[r2SCAN+SOC] MgZnTe2 [Pmn2_1, no. 31]: volume = 31.1 Å³/atom
[EAM (force field)] MoPt2-type WPt2, (001)-plane biaxial strain: +3%: volume = 16.6 Å³/atom